Simulation summary

scalar-relativistic ωB97M-V gives an isolated neutral Se–Tl atom pair (lowest state found, referenced to the free atoms) (remark: not checked against measurements; lacks spin-orbit coupling, which matters here) a pair potential V(r) at r = 1.1 Å of 146.7 eV, a pair potential V(r) at r = 1.2 Å of 93.40 eV, a pair potential V(r) at r = 1.3 Å of 59.91 eV, a pair potential V(r) at r = 1.4 Å of 38.36 eV, a pair potential V(r) at r = 1.5 Å of 24.20 eV and a pair potential V(r) at r = 1.6 Å of 14.79 eV.
RPBE on rescaled rev-vdW-DF2 geometries gives Ta-substituted tetragonal MoSi₂(110) (one Mo site, 2.3 Å below the Mo/Si-terminated surface) (remark: the same calculation in rev-vdW-DF2 missed its lab check on pure metals) a ΔE_sub (Ta from Ta(s), Mo to Mo(s)) of 0.44 eV and a segregation energy ΔE_seg referenced to a like site 4.6 Å beneath the surface (negative values favour this site) of -0.01 eV.
r²SCAN gives H interstitial in amorphous In-Ga-O (In:Ga = 1:1) (charge +1, H bonded to an O whose In neighbours lie at 2.11 and 2.12 Å, next O at 1.8 Å from the H) (remark: a learned potential made the glass; this method's wavenumbers just missed their lab check) a harmonic ν(O-H) of 3560 1/cm, an O–H bond length of 0.973 Å and a Bader charge of H of 0.62 e.
transition-state theory on optB88-vdW//r²SCAN+rVV10 gives the reaction [C4H12NSi]* + Mo(NtBu)2(NMe2)2 → NMe2* + [C4H12NSi]Mo(NtBu)2(NMe2)* (Mo(NtBu)2(NMe2)2 = bis(tert-butylimido)bis(dimethylamido)molybdenum) at a full inhibitor layer of bis(dimethylamino)dimethylsilane (bound by SiMe2(NMe2)2 → SiC4H12N* + C2H6N*; 1.3 per nm²) on clean W(110) (surface cell area 1.48 nm², p = 10 Pa) (remark: not checked against measurements; a higher saddle may lie on the way; with estimated vibrations) a log10(k/s⁻¹) from the adsorbed state at 250 °C of -23.3.
DD-PBE0 predicts that interstitial O in amorphous In-Ga-Zn oxide (In:Ga:Zn = 1:3:6) (at a site where it rests at charge 0 as a peroxide ion, with O bonded to Zn at 2.04 Å, In at 2.27 Å, Zn at 2.34 Å, and O bonded to Zn at 1.99 Å, Zn at 2.12 Å) (remark: a learned potential made the glass; not checked against measurements, and a related check on crystals missed; a single hole may be bound too weakly; one site in one model) has an effective U of the defect of -0.43 eV.
r²SCAN gives wurtzite AlN containing 8.33 at.% boron relative to total cations (fully relaxed Al₄₄B₄N₄₈ supercell, one special quasi-random structure) (remark: the same calculation in r2SCAN+rVV10 missed its lab check) a piezoelectric coupling coefficient kt^2 of 5.0 %.
r²SCAN predicts that Ge incorporated on the Hf sublattice in HfZrO₄ (Cmmm) has a nearest-neighbor Ge-O distance (charge state +1) of 1.90 Å, a Δr(Ge) from the lattice site, q = +1 of 0.10 Å, a nearest-neighbor Ge-O distance (charge state 0) of 1.96 Å and a Δr(Ge) from the lattice site, q = 0 of 0.01 Å.
LAK predicts that Pd₂In₃ (P-3m1) (remark: not checked against measurements) has an AFS (sum of spin-up and spin-down) of 20.4 Å⁻², a ⟨vF⟩ of 10.5 ×10⁵ m/s and an electronic density of states at the Fermi energy, N(EF) of 0.256 states/(eV atom).
rev-vdW-DF2 with HSE06 band edges gives C incorporated on the Zr sublattice in ZrO₂ (P4₂/nmc) (chemical potentials referenced to the elemental phases) (remark: not checked against measurements) a defect formation enthalpy with the Fermi energy at midgap of 8.91 eV and a ground-state defect charge for EF − EV = Eg/2 of 0.00 e.
ωB97M-V/C-PCM//B3LYP-D4 gives the aqueous cleavage of the Hf-O bond of Hf(OH)3-OHf(OH)3 (a cluster model of HfO2) by HF2⁻ (no further explicit waters, etchant at 1 mol/L, a path on which the metal first binds the new group) (remark: this method missed its lab check; the change with temperature is unreliable; the metal has fewer neighbors than in many solids, so may react far more easily than its film; the metal may hold too few waters; with so few waters the separated reactants lie too high, so the etchant seems too reactive; ωB97M-V's barriers on metals are below measured ones; forms with a further bridge, which can be much lower, were left out) a log10 k (Eyring, per bond, k in s⁻¹, 80 °C, 1 M etchant) of 2.7.
HSE06+rVV10 on r²SCAN+rVV10 geometries predicts that W single atom + 2 V_S (adjacent, both top layer) in free-standing 1H-MoS₂ monolayer (remark: not checked against measurements; from below, a trap on the path costs more to leave; assumes that the spin changes freely; leaving the opening costs more) has a permeation barrier through the sheet from the upper side, relative to the adsorption site where the atom lands of 3.04 eV and an out-of-plane diffusion barrier across the sheet from the bottom side, from the landing site of 0.05 eV.
HSE06 on r²SCAN geometries gives an In atom (bonded to 5 O; 2.54 Å from the defect) at an O vacancy (charge +2; the missing O was bonded to 3 In and 1 Ga; nearest metals Ga at 2.1 Å, In at 2.5 Å, In at 2.5 Å, In at 2.7 Å and In at 3.3 Å) in amorphous InGaZnO_x (In/Ga/Zn molar ratio 3/1/1) (remark: such values missed their lab check, which had only other elements; a learned potential made the glass) a ¹¹⁵In C_Q of -377 MHz.